Computed values

According to TASK, the laurionite-type BaClHO (010) surface (t_film = 9.5 Å) has an ionization potential of 5.8 eV.

According to rVV10, the AlCsTe2 (100) surface in I4/mcm (t_film = 13.4 Å) has an ionization potential of 5.2 eV.

According to LDA, the Be2Se3Zn (010) surface in Cc (t_film = 16.9 Å) has an ionization potential of 6.0 eV.

According to HSE03, Si substituting for B in a sheet of BSe (1 in 32) (remark: doubtful) has an ionization potential of 3.1 eV.

At the r2SCAN level, the (100) surface of InGaAs2 in P-4m2 (14.5 Å film) shows an ionization potential of 5.0 eV.

At the HISS level, the Al2Ca3O6 (101) surface in I4/mmm (t_film = 7.2 Å) shows an ionization potential of 6.6 eV.

At the BEEF-vdW level, the GeSi5 (001) surface in P2_1/m (H-terminated 9.5 Å slab) shows an ionization potential of 5.1 eV.

According to HSE06, the BiLi9Sb2 (001) surface in Immm (t_film = 6.9 Å) has an ionization potential of 4.3 eV.

According to HISS, a (110) thin film of O7Sr2V2 (thickness: approx. 12 Å, indexing: ordered cell, substitution: S for outermost O) has an ionization potential of 7.6 eV.

At the PBEsol level, the Al2AsGaSb2 (010) surface in Cm (t_film = 6.4 Å) shows an ionization potential of 4.9 eV.

According to HSE06, the InN3Sc2 (010) surface in Pmmn (t_film = 4.5 Å) has an ionization potential of 4.3 eV.

According to LDA, the As2Mg2Sr (11-20) surface in P-3m1 (t_film = 17.6 Å) has an ionization potential of 4.5 eV.

At the HISS level, the ordered Sn0.2Ge0.8S0.4Se0.6 (11-20) surface in R3m (t_film = 5.9 Å) (remark: doubtful: the cells may differ in a second way, such as a distortion that only some of them made, so their differences needn't come from the stated change) shows an ionization potential of 5.0 eV.

At the HSE06 level, the ordered Cd0.75Hg0.25Se0.25Te0.75 (010) surface in Cm (t_film = 6.8 Å) shows an ionization potential of 5.7 eV.

At the PBEsol level, the (010) surface of RbK4F5 in C2/m (7.6 Å film) shows an ionization potential of 5.6 eV.

According to HSE06, the CdK2SiTe4 (100) surface in I-42m (t_film = 12.7 Å) has an ionization potential of 5.8 eV.

At the N12 level, the Br2IK (11-20) surface in R-3m (t_film = 7.9 Å) shows an ionization potential of 5.4 eV.

According to SOGGA, a 2D sheet of ordered Hf0.5Zr0.25Ti0.25Se2 in P2 (1-layer-thick film) has an ionization potential of 5.3 eV.

According to PBEsol+D3(BJ), the AsBa2NZn (010) surface in P2_1/m (t_film = 8.3 Å) has an ionization potential of 2.3 eV.

At the PBEsol level, the AsIn3SSe2 (100) surface in Pmn2_1 (t_film = 10.3 Å) shows an ionization potential of 5.3 eV.

At the rev-vdW-DF2 level, a 2D sheet of ordered InTe0.5Se0.5 in P-3m1 (2-layer) shows an ionization potential of 5.7 eV.

At the r2SCAN level, the KLi2LuSb2 (11-20) surface in P-3m1 (t_film = 4.6 Å) shows an ionization potential of 3.8 eV.

According to PBEsol+D3(BJ), the (110) surface of antifluorite Li2S in Fm-3m (10.1 Å film) has an ionization potential of 5.4 eV.

At the HSE06 level, the (010) surface of Cd4ZnS4Te in Imm2 (8.3 Å film) shows an ionization potential of 5.6 eV.

According to vdW-DF2, a 2D sheet of Cl6HfLi2 in R-3 (2-layer) has an ionization potential of 8.5 eV.

At the r2SCAN+D3(BJ)-ATM level, the Ca2O4V (010) surface in Pbam (t_film = 4.6 Å) shows an ionization potential of 2.8 eV.

At the r2SCAN+rVV10 level, a 2D sheet of Sb5ScSe6Te3 in Cm (1-layer-thick film) (remark: doubtful) shows an ionization potential of 4.9 eV.

According to HSE06, a 2D sheet of BaC2F2O6Pb2 in R-3m (3-layer) has an ionization potential of 5.9 eV.

According to HSE06, the (100) surface of HfO2 in C2/m (7.7 Å film) has an ionization potential of 8.1 eV.

At the HISS+SOC level, the F5Fr2OV (100) surface in I4mm (t_film = 6.3 Å) shows an ionization potential of 9.4 eV.

At the r2SCAN+D3(BJ)-ATM level, a 2D sheet of Au2F8Sn in P-1 (1-layer-thick film) shows an ionization potential of 9.3 eV.

At the HSE06 level, the CuLaO3 (110) surface in Pbcm (t_film = 7.6 Å) shows an ionization potential of 5.2 eV.